First-principles data

hydroxylated monoclinic ZrO2(001), with 7.5 bridging OH per nm², band of the Mo-O stretch of O bonded to Mo and Zr (one mode per cell) at the reacting site after the step O-H* + MoO2Cl2 → O-MoO2Cl* + HCl, 1.1 nm² cell | rev-vdW-DF2 (remark: the product may have lower forms) | average length of the stretching bonds 1.759 Å
hydroxyl-terminated monoclinic HfO₂(-111) with 2.3 terminal and 2.3 bridged OH per nm², band of the symmetric C-H stretch of CH3 bonded to C (one mode per cell) at the reacting site after the step O-H* + Ru(EtCp)(dmpd) → O-Ru(EtCp)* + Hdmpd (dmpd = 2,4-dimethylpentadienyl), supercell cross-section 1.3 nm² | r²SCAN+rVV10 (remark: the product may have lower forms) | average length of the stretching bonds 1.094 Å | bond-parallel Cartesian force constant k∥ between the two bonded atoms 29.4 eV/Å²
H-terminated In₀.₅Ga₀.₅P(001) with 2×2 periodicity, band of the Zn-C stretch of CH3 bonded to Zn (one mode per cell) at the reacting site after the step Zn(CH3)2(g) + H* → ZnCH3* + CH4(g) (at a surface P atom; with one H on each dimer), supercell cross-section 1.3 nm² | rev-vdW-DF2 (remark: the product may have lower forms) | average length of the stretching bonds 1.929 Å
OH-terminated Si(111) (one OH per surface Si atom), band of the O-H stretch of OH bonded to Si (8 modes per cell) at the reacting site before the step O-H* + HfCl4 → O-HfCl3* + HCl, supercell cross-section 1.2 nm² | rev-vdW-DF2 (remark: an idealized termination) | average length of the stretching bonds 0.976 Å
hydroxylated α-cristobalite SiO₂(101) (single silanols, 4.9 OH/nm²), band of the O-H stretch of OH bonded to Hf and Si (one mode per cell) at the reacting site after the step O-HfBr3* + H2O → O-HfBr2(OH)* + HBr (earlier: HfBr4 binds at O-H and loses Br as HBr), supercell cross-section 1.6 nm² | r²SCAN+rVV10 (remark: the product may have lower forms) | average length of the stretching bonds 0.966 Å | bond-parallel Cartesian force constant k∥ between the two bonded atoms 47.6 eV/Å²
β-Si₃N₄(0001) surface terminated with 6.0 NH₂ and 6.0 NH per nm², band of the antisymmetric N-H stretch of weakly hydrogen-bonded NH2 bonded to Si (5 modes per cell) at the reacting site before the step N-MoF5* + NH3 → N-MoF4(NH2)* + HF (earlier: MoF6 binds at N-H and loses F as HF; one surface proton had also moved), supercell cross-section 1.5 nm² | r²SCAN+rVV10 | average length of the stretching bonds 1.010 Å | bond-parallel Cartesian force constant k∥ between the two bonded atoms 42.2 eV/Å² | hydrogen-bond length from H to F or N 2.38 Å
Ge(100)-2×1 saturated with one SH and one H per dimer (SH groups aligned on one side of the row), band of the Hf-Cl stretch of Cl bonded to Hf (the higher in wavenumber of 2 such; one mode per cell) at the reacting site after the step S-H* + HfCl4 → S-HfCl3* + HCl, supercell cross-section 1.3 nm² | rev-vdW-DF2 (remark: the product may have lower forms) | average length of the stretching bonds 2.304 Å
pristine Rh(111), band of the Mo-O stretch of O bonded to Mo and Rh (one mode per cell) at the reacting site after the step MoO2Cl* → MoO2* + Cl* (earlier: MoO2Cl2 dissociates at its bond to Cl), supercell cross-section 1.0 nm² | rev-vdW-DF2 (remark: the product may have lower forms) | average length of the stretching bonds 1.799 Å
pristine Ru(0001), band of the C-O stretch of CO bonded to W (the higher in wavenumber of 2 such; one mode per cell) at the reacting site after the step W(CO)5* → W(CO)4* + CO* (earlier: W(CO)6 dissociates at its bond to CO), supercell cross-section 1.0 nm² | DFT (PBEsol) (remark: the product may have lower forms) | average length of the stretching bonds 1.152 Å
GaN(10-10), with one NH2 on each top Ga and one H on each top N, band of the Hf-N stretch of NH bonded to Ga and Hf (mixed with the Ga-N stretch of NH bonded to Ga and Hf; one mode per cell) at the reacting site after the step N-H* + HfCl4 → N-HfCl3* + HCl, 1.0 nm² cell | r²SCAN+rVV10 (remark: the product may have lower forms) | average length of the stretching bonds 1.947 Å | bond-parallel Cartesian force constant k∥ between the two bonded atoms 22.6 eV/Å² | weight of the assigned motion in the band 62 %
hydroxylated (0001) surface of hexagonal La₂O₃ with 10.0 OH groups per square nanometer, band of the O-H stretch of weakly hydrogen-bonded OH bonded to three La (the lower in wavenumber of 2 such; one mode per cell) at the reacting site before the step O-H* + O-HfCl3* → (O)2HfCl2* + HCl (earlier: HfCl4 binds at O-H and loses Cl as HCl), supercell cross-section 1.2 nm² | rev-vdW-DF2 (remark: one of several forms of this termination) | average length of the stretching bonds 0.980 Å
hydroxylated α-Al₂O₃(0001) (15.3 bridging OH/nm²), band of the O-H stretch of OH bonded to two Al (one mode per cell) at the reacting site after the step O-H* + (O)2HfCl2* → (O)3HfCl* + HCl (earlier: HfCl4 binds at O-H and loses Cl as HCl, then the grafted group loses Cl as HCl to another O-H), supercell cross-section 1.4 nm² | rev-vdW-DF2 (remark: the product may have lower forms) | average length of the stretching bonds 0.971 Å
amorphous InGaZnO₄ with 6.9 OH/nm², band of the O-H stretch of hydrogen-bonded OH bonded to Al and In (one mode per cell) at the reacting site before the step O-H* + O-AlCl2* → (O)2AlCl* + HCl (earlier: AlCl3 monomer binds at O-H and loses Cl as HCl), supercell cross-section 1.2 nm² | rev-vdW-DF2 (remark: one small patch, and a learned potential made the glass; other bonds also changed, which the equation doesn't show) | average length of the stretching bonds 1.012 Å
clean Si0.5Ge0.5(001)-2×1, band of the Si-Si stretch of SiH2 bonded to two Si (mixed with the Si-Si stretch of SiH3 bonded to Si; one mode per cell) at the reacting site after the step Si2H6(g) → Si2H5* + H* (at the two atoms of one dimer (bare Si and bare Si)), 2.5 nm² cell | DFT (PBEsol) (remark: the product may have lower forms) | average length of the stretching bonds 2.340 Å
Si₀.₇₅Ge₀.₂₅(001)-2×1 (clean), band of the symmetric As-H stretch of AsH2 bonded to Si (one mode per cell) at the reacting site after the step AsH3(g) → AsH2* + H* (at the two atoms of one dimer (bare Si and bare Si)), supercell cross-section 2.4 nm² | DFT (PBEsol) (remark: the product may have lower forms) | average length of the stretching bonds 1.538 Å
bare Mo(110), band of the antisymmetric C-H stretch of CH3 bonded to C (one mode per cell) at the reacting site before the step Et* → CH2=CH2* + H* (earlier: Et is adsorbed alone), 1.1 nm² cell | r²SCAN+rVV10 | average length of the stretching bonds 1.092 Å | bond-parallel Cartesian force constant k∥ between the two bonded atoms 30.5 eV/Å²
zinc-blende ZnS(110), with one H2S for each top Zn, a third of them split into SH and H, band of the S-H stretch of hydrogen-bonded SH2 bonded to Zn (the lower in wavenumber of 2 such; one mode per cell) at the reacting site after the step S-H* + MoO2Cl2 → S-MoO2Cl* + HCl, 1.2 nm² cell | r²SCAN+rVV10 (remark: the product may have lower forms) | average length of the stretching bonds 1.375 Å | bond-parallel Cartesian force constant k∥ between the two bonded atoms 19.1 eV/Å² | H-bond length d(H···S) 2.32 Å
Ir(111), with a quarter layer of O in fcc hollows (2×2), band of the C-C stretch of CH bonded to two C and Ru (mixed with the bend of CH bonded to two C and Ru; C-C stretch of CH2 bonded to two C; the 3rd highest in wavenumber of 4 such; one mode per cell) at the reacting site after the step Ru(EtCp)2 → C14H17Ru* + H* (Ru(EtCp)2 dissociates at a C-H bond of an ethyl's CH3), 1.0 nm² cell | rev-vdW-DF2 (remark: the product may have lower forms) | average length of the stretching bonds 1.435 Å
OH-terminated wurtzite ZnO(0001) (5.6 bridging OH nm⁻²), band of the O-H stretch of OH bonded to Zn (one mode per cell) at the reacting site after the step O-H* + HfCl4 → O-HfCl3* + HCl, supercell cross-section 1.1 nm² | rev-vdW-DF2 (remark: the slab has an unscreened polarization field; the product may have lower forms) | average length of the stretching bonds 0.971 Å